DFT results

* ordered In0.375Ga0.625Se, sheet: PBEsol electron effective mass m* 0.17 m₀
* Sn2SiGeO8 (Pmmm, orthorhombic): r²SCAN electron effective mass m* 0.25 m₀
* K2AgBi (Cmcm, orthorhombic): r²SCAN electron effective mass m* 0.19 m₀
* Na3PN2O6 (Imm2): PBEsol (remark: doubtful) electron effective mass m* 2.21 m₀
* WMo2S3Se3 (Cm, monoclinic): r2SCAN+D3(BJ) (remark: doubtful) electron effective mass m* 0.63 m₀
* Sn3S2Se4 (R3, rhombohedral): PBE electron effective mass m* 0.30 m₀
* Si2P2S (Cmc21): PBEsol electron effective mass m* 0.34 m₀
* Be4Zn6Se3STe6 (Pm, monoclinic): PBE electron effective mass m* 0.14 m₀
* AlIn3P2Sb2 (Cm, monoclinic): mBJ electron effective mass m* 0.08 m₀
* CdCl2 (cadmium chloride) (P-4m2, tetragonal), sheet, 2L: r2SCAN+rVV10 electron effective mass m* 0.46 m₀
* NaLiTa2O6 (Cmmm, orthorhombic): r2SCAN+rVV10 electron effective mass m* 0.45 m₀
* SnPtS4 (P2/m, monoclinic): PBE+D3(BJ) electron effective mass m* 0.49 m₀
* Cu2WP2Cl2 (Fmm2), sheet, 1 layer: PBE+D3(BJ) electron effective mass m* 2.55 m₀
* HfZrSi2O8 (I-4m2, tetragonal): PBEsol (remark: doubtful) electron effective mass m* 1.90 m₀
* Ge4SnSiN8 (I-4, tetragonal): PBEsol electron effective mass m* 0.20 m₀
* Mg3P2O8 (R-3m, rhombohedral): PBE electron effective mass m* 0.40 m₀